Calculated properties

Compound & Symmetry & Method & Result \\
\hline
intermetallic MgNiPtGa & I-4m2 & DFT-r2SCAN & Mg–Ni nearest-neighbor distance 2.65 Å; Mg–Pt nearest-neighbor distance 2.65 Å; Ni–Ga nearest-neighbor distance 2.65 Å \\
intermetallic CaLa2Au3 & Cmmm & DFT-r2SCAN & La–Au nearest-neighbor distance 3.17 Å; Ca–Au nearest-neighbor distance 3.22 Å \\
La4Ir2F & Fd-3m & DFT-r2SCAN & La–F nearest-neighbor distance 2.64 Å; La–Ir nearest-neighbor distance 2.88 Å \\
intermetallic PdAu2 & R-3m & DFT-r2SCAN & Pd–Au nearest-neighbor distance 2.82 Å \\
KCoIrCl6 & C2 & r2SCAN+U+rVV10 & Ir–Cl nearest-neighbor distance 2.35 Å; Co–Cl nearest-neighbor distance 2.44 Å; K–Cl nearest-neighbor distance 3.07 Å \\
thulium actinium scandium sulfide (TmAc2ScS6) & P21/c & DFT-r2SCAN & Sc–S nearest-neighbor distance 2.55 Å; Tm–S nearest-neighbor distance 2.64 Å; Ac–S nearest-neighbor distance 2.98 Å \\
C3H12Li2N6O7S & C2/c & r2SCAN+rVV10 & N–H nearest-neighbor distance 1.01 Å; C–O nearest-neighbor distance 1.25 Å; O–S nearest-neighbor distance 1.48 Å; Li–O nearest-neighbor distance 1.88 Å \\
ZnGa6Sn & P-1 & DFT-r2SCAN & Zn–Ga nearest-neighbor distance 2.58 Å; Ga–Ga nearest-neighbor distance 2.69 Å; Ga–Sn nearest-neighbor distance 2.90 Å \\
intermetallic Sc2Pt4Al3 & Cmce & DFT-r2SCAN & Pt–Al nearest-neighbor distance 2.47 Å; Sc–Pt nearest-neighbor distance 2.96 Å \\
magnesium palladium phosphide (MgPd5P) & P4/mmm & DFT-r2SCAN & Pd–P nearest-neighbor distance 2.41 Å; Mg–Pd nearest-neighbor distance 2.76 Å \\
barium rhodium copper antimonide (BaRhCuSb2) & P4/nmm & DFT-r2SCAN & Rh–Sb nearest-neighbor distance 2.67 Å; Cu–Sb nearest-neighbor distance 2.70 Å; Ba–Rh nearest-neighbor distance 3.52 Å \\
intermetallic TiNb2Mo & Immm & DFT-r2SCAN & Nb–Mo nearest-neighbor distance 2.70 Å; Ti–Mo nearest-neighbor distance 2.81 Å \\